Computed values

crystal	symmetry	system	method	result
ZnAl2GeN4	I-42m	-	PBEsol, with HSE06's band energies	percentage of n-type resistivity due to acoustic-phonon scattering, rounded to the nearest 5% 15 %; electron momentum scattering time 160 fs; μ_e (best axis, full e–ph matrix elements) 980 cm²/(V s); thermopower magnitude at an electron density of 10¹⁸ cm⁻³ from the same model 290 uV/K; DOS effective mass m*_d of electrons with HSE06 band energies 0.29 m_e; acoustic-phonon contribution to the hole resistivity, to the nearest 5% 30 %
ZrSc₂N₃	No. 12	-	r2SCAN meta-GGA	net spin moment 0.0 μ_B/atom
Mn2Co21B6	Fm-3m	-	r2SCAN meta-GGA	bulk modulus 201 GPa
Sc₂ZnO₄ spinel	-	-	r2SCAN+rVV10	phonon thermal conductivity κ_ph in the direction where it is highest, from the Boltzmann equation with r2SCAN at room temperature 16.73 W/(m K)
SrLi₂GeTe₄	No. 121	-	r2SCAN+rVV10	modulus of elasticity in shear 15 GPa; Young's modulus 38 GPa
Zn₄YCa	No. 71	-	G0W0@r2SCAN	G0W0 electron lifetime at 2 eV 4.6 fs; single-shot GW inelastic MFP of excited electrons at 2 eV 2.4 nm; single-shot GW inelastic MFP of excited electrons at 5 eV 0.8 nm; inelastic lifetime τ of 2 eV holes in the G0W0 approximation 2.6 fs; hot-hole inelastic mean free path λ_h at 2 eV from one-shot GW 2.1 nm
NaCd4As3	R-3m	gap: HSE06	Meep, on r2SCAN	best focus (BF) difference between two pitches on the photomask 14.1 nm; image contrast of the mask's dense lines 93.0 %
PbTi₄C₃	No. 194	-	r2SCAN meta-GGA	rms group velocity of electrons at the Fermi energy 4.21 10⁵ m/s; plasma frequency along the a axis 3.59 eV; plasma energy along the b direction 3.59 eV; unscreened plasma frequency along c 3.02 eV
Ho₃As₂S	No. 71	-	r2SCAN+rVV10	formation energy per atom -2.0 eV atom⁻¹
Al₆C₃N₂	No. 166	-	HSE06 hybrid DFT	computed energy gap 0.4 eV
Cu₃Ni₂Ca	No. 191	-	r2SCAN meta-GGA	ρ 6.87 g cm⁻³; E_hull (compound itself excluded from the hull) 24 meV atom⁻¹; cohesive energy E_c 3.93 eV atom⁻¹; electronic density of states at the Fermi level N(E_F) 0.45 per eV per atom
ZrSr₇N₆	No. 60	-	r2SCAN meta-GGA	ρ 4.60 g cm⁻³; E_hull (compound itself excluded from the hull) 28 meV atom⁻¹; cohesive energy E_c 4.30 eV atom⁻¹